crystal, symmetry, system, functional, remark, result, measured
β-Si₃N₄, -, "carbon atom occupying a nitrogen lattice site (site 1 of 2), site fraction 1/16", PBEsol, doubtful: it includes the strain energy of another functional's geometry, substitution energy 3.8 eV, -
rutile-type SiO₂, -, "(100) facet, 8.5 Å thick layer", non-SCC DFTB (tight binding), -, specific surface energy 0.9 J/m^2, SiO2 (phase not stated): mean surface energy 0.307 J/m² (silica)
Mg₂CdC₃N₆, C2/m, -, LDA, -, directionally averaged hole effective mass (harmonic mean) 1.007 mₑ; MgCN₂–CdCN₂ mixing energy (R-3m endmembers as reference) 4.179 meV per atom, -
gamma-Y₂Si₂O₇, -, -, PBEsol, -, minimum interatomic distance 1.641 Å, -
IrPtRh4Co6, P1, -, PBEsol, -, average DOS within approximately ±0.4 eV of the Fermi level 1.269 states/eV per atom; spin polarization around the Fermi energy -5.91 %; largest on-site spin moment 1.869 μB; IrRh₂Co₃–PtRh₂Co₃ mixing energy (Cm endmembers as reference) 4.027 meV per atom, -
MnP-type ZrTe, Pnma, "(010) facet, 3.7 Å thick layer", PET-OMat-S (machine-learned potential), -, specific surface energy 0.7 J/m^2, -
CsCl-type CsH, Pm-3m, "(110) facet, 16.3 Å thick layer", HSE06, -, theoretical band gap 2.7 eV, CsH (Fm-3m): band gap 4.4 eV (at zero pressure)
TiW₂, P-3m1, "(11-20) facet, 4.4 Å thick layer", PBEsol, -, average distance from each atom to its closest neighbor 2.545 Å; film thickness (nucleus to nucleus) 2.250 Å; minimum interatomic distance 2.510 Å, -